DFT-PBEsol gives Hf₃TiRh₄Si₄ in Pm a volume per atom of 15.1 Å3/atom.
hybrid DFT (HSE06) predicts that BaYSe₂Cl in P4/mmm has a volume per atom of 31.3 Å3/atom.
PET-OMat-S (machine-learned potential) predicts that MnFe₃C₄ in Pmm2 has a volume per atom of 7.8 Å3/atom.
PBE+U predicts that K₂Fe₂Si₂O₇ in P-31m has a volume per atom of 12.1 Å3/atom.
DFT (r2SCAN) predicts that Zr₂VCo₂Cu in C2/m has a volume per atom of 14.5 Å3/atom.
DFT-PBEsol gives Ir₂Pt₂Ni₃Al₇ in P4/mmm a volume per atom of 13.0 Å3/atom.
DFT-PBEsol gives Pb₂Sn₂HgS₅ in Cm a volume per atom of 24.5 Å3/atom.
DFT-PBEsol predicts that Co₃Ni₄ in I4/mmm (pressurized to 2 GPa) has a volume per atom of 10.3 Å3/atom.